Simulation summary

LDA gives a neutral missing nitrogen atom (v(N)) (site 1 of 2) in Y3Zr2N4 (P-3m1) (vs. pure elements, 36 atoms/cell) (remark: doubtful: it includes the strain energy of another functional's geometry) a defect formation energy of 5.06 eV. HSEsol predicts that the Zr3Mn3Ge2Si(10-10) surface (P-62m) (5.7 Å thin film) has a magnetic moment per atom of 1.07 Bohr magnetons per atom. r²SCAN+D3(BJ)-ATM predicts that the Ba2SrWO6(010) surface (C2/m) (9.0 Å thin film) has a VBM depth below vacuum of 5.31 eV. GW (G₀W₀@HSE06) predicts that HfS2 (R-3m) has a calculated direct gap E_g,dir of 3.367 eV. HSE12s predicts that the Rb2SrSnTe4(100) surface (I-42m) (13.0 Å thin film) has a calculated direct gap E_g,dir of 2.094 eV. PET-OMat-S (machine-learned potential) predicts that Sr2AgO2Br (R-3m) has an average volume per atom of 23.9 Å^3/atom. PBEsol+DMFT gives the (100) surface of Fe2Zr2CSi2 (C2/m) (4.0 Å film) a maximum PM-phase persistent d-shell moment of 1.044 μ_B, a max. d-shell μ_inst of 1.999 μ_B and a quasiparticle mass enhancement of 1.928. PBEsol gives the TlCuTiTe3(010) surface (P21/m) (7.8 Å thin film) a calculated bandgap of 0.60 eV. PBEsol+DMFT predicts that manganese replacing titanium (Mn(Ti)) (site 1 of 3) in ordered Hf0.5Ti1.5CN (P4mm) (1 out of 12) has a maximum PM-phase persistent d-shell moment of 4.198 μ_B and a max. d-shell μ_inst of 4.284 μ_B. rev-vdW-DF2 gives the IrCo2Al4(0001) surface (R-3m) (6.5 Å thin film) (remark: doubtful: it includes the strain energy of another functional's geometry) an E_surf of 1.96 J m-2. r²SCAN+rVV10 gives a neutral Zn vacancy (site 3 of 5) in Mg3Zn5S8 (P3m1) (48-atom cell, from the pure elements) a defect formation energy of 4.89 eV. HSE06 predicts that Y5Ir3 (Cc) has a N(E) within ~0.4 eV of E_F of 0.547 states/eV per atom. HISS gives RhCu3Ga3 (P63/m) a calculated bandgap of 0.00 eV. SevenNet-l3i5 (machine-learned potential) gives Y4CSn2 (I4/mmm) (remark: without LO-TO splitting) a highest-frequency Γ mode without LO–TO splitting of 421 cm⁻¹. PBEsol gives the KCNSe(010) surface (P21/c) (11.2 Å thin film) a VBM depth below vacuum of 5.43 eV. HSE06+D3 gives an isolated sheet of B7N4P3 (Cm) (1L) a conduction band minimum below the vacuum level of 2.68 eV.